compound	system	method	remark	result
gaseous Cu(OH)	name: hydroxocopper	ωB97M-V without VV10//ωB97X-D3(BJ)	-	dipole moment 4.15 D
gaseous Ti(CH2SiH2CH2SiH2Cl)Cl3	-	ωB97X-D3(BJ)	-	dipole moment 1.79 D
isolated neutral K–Xe atom pair	lowest electronic state located, positive if the negative end points away from Xe	scalar-relativistic r²SCAN	-	dipole moment (1.2 Å apart) 0.10 D; dipole moment (1.3 Å apart) 0.25 D; dipole moment (1.4 Å apart) -0.52 D; dipole moment (1.5 Å apart) -1.78 D; dipole moment (1.6 Å apart) -2.23 D; dipole moment (1.8 Å apart) -1.33 D
gaseous TiC6Cl2H14O2, the monomer of Ti2(OiPr)4Cl4	from the crystal with space group P21/c, 2 formula units per primitive cell	rev-vdW-DF2	-	dipole moment 5.25 D
gaseous Hf(OMe)4(OH2)	name: aquatetramethoxohafnium	ωB97M-V without VV10//ωB97X-D3(BJ)	-	dipole moment 0.89 D
gaseous Rh(Me-amd)(SiH3)2(CO)	Me-amd: N,N'-dimethylacetamidinate	ωB97X-D3(BJ)	-	dipole moment 4.32 D
gaseous quintet NiH2Cl2	-	ωB97X-D3(BJ)	a species has a lower, rearranged form; a species is a high-lying quintet, not what would really form	dipole moment 1.10 D
an isolated pair of neutral V and Sr atoms	lowest electronic state found, positive if the Sr end is positive	scalar-relativistic r²SCAN	-	dipole moment (0.6 Å apart) 2.59 D; dipole moment (0.7 Å apart) 2.33 D; dipole moment (0.8 Å apart) 1.34 D; dipole moment (0.9 Å apart) 0.66 D; dipole moment (1 Å apart) 0.17 D; dipole moment (1.1 Å apart) -0.04 D
gaseous Pt(SiH3)2(acac)2	acac: acetylacetonate	ωB97X-D3(BJ)	-	dipole moment 3.32 D
gaseous Ba(thd)2	thd: 2,2,6,6-tetramethyl-3,5-heptanedionato	PBE0-D3(BJ)	-	dipole moment 0.07 D; HOMO energy -6.22 eV; computed HOMO-LUMO gap 5.18 eV; zero-point energy 1475.8 kJ/mol; standard entropy at 298 K 861 J/(mol K); harmonic wavenumber of the strongest infrared band 1634 cm-1
an isolated pair of neutral Sn and Hf atoms	lowest electronic state found, positive if the Hf end is positive	scalar-relativistic r²SCAN	-	dipole moment (0.4 Å apart) 2.45 D; dipole moment (0.45 Å apart) 1.72 D; dipole moment (0.5 Å apart) 3.76 D; dipole moment (0.6 Å apart) 5.55 D; dipole moment (0.7 Å apart) 4.13 D; dipole moment (0.8 Å apart) 4.73 D
gaseous CH2FCF3	name: 1,1,1,2-tetrafluoroethane	ωB97M-V without VV10//ωB97X-D3(BJ)	-	dipole moment 2.04 D; mean static electronic polarizability 4.60 Å³
an isolated pair of neutral Nb and Rh atoms	lowest electronic state found, positive if the Rh end is positive	scalar-relativistic r²SCAN	-	dipole moment (0.3 Å apart) 1.54 D; dipole moment (0.35 Å apart) 0.90 D; dipole moment (0.4 Å apart) 0.49 D; dipole moment (0.45 Å apart) -1.65 D; dipole moment (0.5 Å apart) -2.01 D; dipole moment (0.6 Å apart) -3.34 D
isolated neutral Al–Xe atom pair	lowest electronic state located, positive if the negative end points away from Xe	scalar-relativistic r²SCAN	-	dipole moment (0.6 Å apart) 3.06 D; dipole moment (0.7 Å apart) 3.31 D; dipole moment (0.8 Å apart) 4.54 D; dipole moment (0.9 Å apart) 5.00 D; dipole moment (1 Å apart) 5.07 D; dipole moment (1.1 Å apart) 4.96 D
gaseous Pt(OAc)2	-	PBE0-D3(BJ)	-	dipole moment 0.00 D; HOMO energy -7.00 eV; computed HOMO-LUMO gap 5.63 eV; zero-point energy 274.0 kJ/mol; standard entropy at 298 K 417 J/(mol K); harmonic wavenumber of the strongest infrared band 1551 cm-1
gaseous CH3NCNCH3	-	PBE0-D3(BJ)	-	dipole moment 1.84 D; HOMO energy -7.25 eV; computed HOMO-LUMO gap 6.96 eV; zero-point energy 237.4 kJ/mol; standard entropy at 298 K 328 J/(mol K)
gaseous InMe2(OH2)	name: aquadimethylindium	ωB97M-V without VV10//ωB97X-D3(BJ)	-	dipole moment 2.53 D
gaseous VO(OMe)	name: methoxooxovanadium	ωB97M-V without VV10//ωB97X-D3(BJ)	-	dipole moment 3.06 D
gaseous As(OMe)3	-	PBE0-D3(BJ)	-	dipole moment 1.46 D; HOMO energy -7.52 eV; computed HOMO-LUMO gap 7.32 eV; zero-point energy 331.8 kJ/mol; standard entropy at 298 K 431 J/(mol K); harmonic wavenumber of the strongest infrared band 1089 cm-1
gaseous InMe2(OSiMe3)	name: dimethyl(trimethylsiloxo)indium	ωB97M-V without VV10//ωB97X-D3(BJ)	-	dipole moment 2.53 D
isolated neutral He–N atom pair	lowest electronic state located, positive if the negative end points away from N	scalar-relativistic r²SCAN	-	dipole moment (0.6 Å apart) -2.52 D; dipole moment (0.7 Å apart) -2.56 D; dipole moment (0.8 Å apart) -2.48 D; dipole moment (0.9 Å apart) -2.31 D; dipole moment (1 Å apart) -2.07 D; dipole moment (1.1 Å apart) -1.81 D
isolated neutral Be–Mg atom pair	lowest electronic state located, positive if the negative end points away from Mg	scalar-relativistic r²SCAN	-	dipole moment (2 Å apart) 1.55 D; dipole moment (2.2 Å apart) 0.44 D; dipole moment (2.4 Å apart) 0.49 D; dipole moment (2.6 Å apart) 0.52 D
isolated neutral Si–Se atom pair	lowest electronic state located, positive if the negative end points away from Se	scalar-relativistic r²SCAN	-	dipole moment (0.2 Å apart) -0.23 D; dipole moment (0.25 Å apart) -0.25 D; dipole moment (0.3 Å apart) -1.11 D; dipole moment (0.35 Å apart) -0.84 D; dipole moment (0.4 Å apart) -1.15 D; dipole moment (0.45 Å apart) -1.06 D
gaseous BBr2(SH)	name: dibromo(sulfanyl)borane	ωB97M-V without VV10//ωB97X-D3(BJ)	-	dipole moment 1.16 D
gaseous Pt(CH2CHCH2)Cl	-	ωB97X-D3(BJ)	-	dipole moment 5.45 D
an isolated pair of neutral P and Ti atoms	lowest electronic state found, positive if the Ti end is positive	scalar-relativistic r²SCAN	-	dipole moment (1 Å apart) 2.44 D; dipole moment (1.1 Å apart) 2.48 D; dipole moment (1.2 Å apart) 1.87 D; dipole moment (1.3 Å apart) -0.08 D; dipole moment (1.4 Å apart) 0.99 D; dipole moment (1.5 Å apart) 1.75 D
gaseous SiCl3(NH2)	name: aminotrichlorosilane	ωB97M-V without VV10//ωB97X-D3(BJ)	-	dipole moment 2.32 D
gaseous GaH2(NMe2)	name: (dimethylamido)dihydridogallium	ωB97M-V without VV10//ωB97X-D3(BJ)	-	dipole moment 0.65 D
gaseous WHCp2I	-	ωB97X-D3(BJ)	-	dipole moment 5.59 D
isolated neutral Ne–Ga atom pair	lowest electronic state located, positive if the negative end points away from Ga	scalar-relativistic r²SCAN	-	dipole moment (0.15 Å apart) -5.37 D; dipole moment (0.2 Å apart) -5.02 D; dipole moment (0.25 Å apart) -1.13 D; dipole moment (0.3 Å apart) -1.72 D; dipole moment (0.35 Å apart) -0.98 D; dipole moment (0.4 Å apart) 0.01 D
gaseous GaH2(OMe)	-	PBE0-D3(BJ)	-	dipole moment 1.14 D; HOMO energy -7.87 eV; computed HOMO-LUMO gap 6.61 eV; zero-point energy 144.8 kJ/mol; standard entropy at 298 K 303 J/(mol K); harmonic wavenumber of the strongest infrared band 623 cm-1
gaseous HMe-amd	name: N,N'-dimethylacetamidine	ωB97M-V without VV10//ωB97X-D3(BJ)	-	dipole moment 2.48 D; mean static electronic polarizability 10.5 Å³